First-principles data

Crystal; System; Method; Remark; Result
(101) surface of α-cristobalite SiO2 with 4.9 Q³ silanols per nm²; "reaction O-AlMe2* + MeNH2 → O-AlMe(NHMe)* + CH4 (co-reactant's ligand exchange; following O-H* + AlMe3 → O-AlMe2* + CH4; the grafted Al is bonded to one O and one OH of the surface), 1.63 nm² cell"; HSE06-D3(BJ)//r²SCAN+rVV10 with a ωB97M-V cluster correction; r2SCAN+rVV10 missed its lab check on barriers; "E_act (adsorbed reactants → TS) 1.08 eV; transition-state energy relative to the separated reactants -0.06 eV; E(TS) − E(adsorbed products) 0.47 eV"
F-Ge(100) surface (2×1, 1 F on each dimer atom); etch step (*Ge)2(*GeF)GeF + H2O(g) → (*Ge)2(*GeF)Ge(OH) + HF(g) (H2O replacing F), 1.28 nm² cell; HSE06-D3(BJ)//r²SCAN+rVV10; r2SCAN+rVV10 missed its lab check on barriers; "E_act (adsorbed reactants → TS) 0.74 eV; transition-state energy relative to the separated reactants 0.11 eV; E(TS) − E(adsorbed products) 0.53 eV; effective activation energy E_a,eff (largest rise from any state to any subsequent state, desorption included) 0.74 eV"